When an isolated slab with 8 metal-atom layers built from bulk ferroelectric Pca21 Hf0.5Zr0.5O2 in the (101) orientation (polar axis c, Hf and Zr in alternate planes, with 2 × (O replaced by 2 F) on each face per 37 Å² cell) is calculated with r2SCAN+rVV10 (remark: not checked against measurements; it may have no barrier to the lower form; only metastable), the spacing between cation layers 7 and 8 (counted from the polarization's positive face) is 1.742 Å.